Simulation summary

At the LDA level, Ba$_4$Zr$_3$PbO$_{12}$ in Im$\bar{3}$m (remark: doubtful) shows a m$_h$* (harmonic average over directions) of 1.157 m_0.
At the r2SCAN level, a (001)-oriented film of SiO$_2$ (t ≈ 9 Å, outermost O atoms replaced with Se) shows an EA of 3.91 eV.
According to PBEsol, a (100) slab of Co$_2$Al$_3$ in C2/m (3.7-Å-thick slab) has a density of states N(E) averaged over approximately E$_F$ ± 0.2 eV of 0.630 states/eV per atom.
At the LAK level, Al$_4$AsP$_3$ in P$\bar{4}$3m shows a conduction-band effective mass of 0.32 m_0.
At the PBEsol level, In substituting for Mg (site 2 of 2) in Mg$_2$Zn$_5$O$_7$ in R3m (1 out of 6) shows a unit-cell edge length a of 3.248 Å, a cell parameter along the c axis of 55.32 Å, an avg. dopant–NN distance (4 neighbors) of 2.096 Å and a relative change in volume per atom of 1.969 %.
At the r2SCAN level, the neutral H interstitial in hexagonal close-packed Os (simulation box of 36 atoms) shows a maximum host-atom displacement Δr$_{max}$ of 0.037 Å.
At the PBEsol+D3 level, O substituting for F (site 1 of 4) in CaPbF$_4$ in P2$_1$/m (with 12.5% oxygen) shows a net spin magnetic moment per cell of 0.999 Bohr magnetons and a maximum site-projected spin moment of 0.507 Bohr magnetons.
According to r²SCAN+rVV10, a sheet of gamma-GaSe in R3m (2 layers) has an EA of 3.82 eV. In the lab, GaSe (phase not stated) shows an electron affinity of 3.35 eV.
According to HSE06, a 2D form of HfZrS$_4$ has a calculated energy gap of 1.91 eV.
At the MACE-MPA-0+D3(BJ) (machine-learned potential) level, a 2D form of 1T-SnS$_2$ (1-layer) shows a cleavage energy E$_{cl}$ of 0.37 J m⁻².
At the LDA level, Ba$_3$SrF$_8$ in Pm$\bar{3}$m (remark: doubtful: it includes the strain energy of another functional's geometry) shows an energy of mixing ΔE$_{mix}$ (reference states: BaF$_2$ and SrF$_2$, both in space group Fm$\bar{3}$m) of 10.77 meV per atom.
According to PBE, Co in Fm$\bar{3}$m has a calculated energy gap of 0.00 eV. Experiment gives it a band gap of 0 eV (A1, metallic, no gap).
According to PBE, the (001) surface of TaMoO4 in P21/c (9.9 Å film) (remark: doubtful: the cells may differ in a second way, such as a distortion that only some of them made, so their differences needn't come from the stated change) has a surface energy σ of 0.99 J m⁻².
At the PBEsol level, ZnTe shows a calculated energy gap of 1.27 eV. In experiments on it, the band gap is 2.25 eV (zinc blende).
According to r2SCAN, a neutral N vacancy (next to 2 Ti and 4 Zr) in TiZrN$_2$ in P4/mmm (simulation box of 32 atoms) has an average outward relaxation of the first-neighbor shell around the defect of 0.037 Å and a maximum host-atom displacement Δr$_{max}$ of 0.091 Å.
According to PBE, Ni substituting for Rh in CsCl-type RhAl (1 out of 16) has a unit-cell edge length a of 2.996 Å, an avg. dopant–NN distance (8 neighbors) of 2.569 Å and a relative change in volume per atom of -0.470 %.
At the PBE+D3(BJ) level, Au$_3$Bi$_3$In$_2$Sn in P3m1 shows an atomic volume of 26.3 Å³ per atom.
At the PET-OMat-S (machine-learned potential) level, a (11$\bar{2}$0) slab of Cd$_5$STe$_4$ in R3m (6.8-Å-thick slab) shows a surface energy σ of 0.20 J m⁻².
At the PBE level, a (100) slab of B$_3$N$_2$As in Imm2 (4.3-Å-thick slab) shows a surface energy σ of 0.82 J m⁻².
According to LDA, S substituting for Te (site 2 of 3) in BiTe in P$\bar{3}$m1 (1 out of 18) (remark: doubtful) has a substitution energy E$_{sub}$ of -0.05 eV.
According to optB88-vdW, Ca$_2$CuO$_3$ in Immm has an enthalpy of formation of -2.54 eV/atom.
According to r2SCAN, neutral interstitial B in Na$_3$BN$_2$ in P2$_1$/c (24-atom cell, μ$_i$ = μ$_i$(pure element)) has an E$_{form}$ of 2.78 eV.
According to PBEsol, Pb substituting for Al in In$_3$AlP$_4$ in P$\bar{4}$2m (-2.4% biaxial strain in the (001) plane, 1/4 doping) has a unit-cell edge length a of 5.655 Å, a cell parameter along the c axis of 6.012 Å, an avg. dopant–NN distance (4 neighbors) of 2.674 Å and a relative change in volume per atom of 1.979 %.
At the PBE+D3(BJ) level, the (11-20) surface of rhombohedral Bi in R-3m (13.6 Å film) shows a work function φ of 4.04 eV. In experiments on Bi (R-3m), the work function is 4.17 eV (contact potential).